Computed values

Calculations on Cr_Fe in Co2FeAl (Fm-3m) (substituted fraction x = 1/8) with DFT-PBEsol yield an a-axis length of 5.627 Å, a ⟨d_NN⟩ (dopant site, 8-fold coordination) of 2.444 Å and a per-atom volume change ΔV/V_0 of 0.112 %.
With DFT (r2SCAN), we obtain for HfTi3O8 (P2) an a-axis length of 4.640 Å, a b lattice parameter of 5.566 Å and a c of 4.981 Å.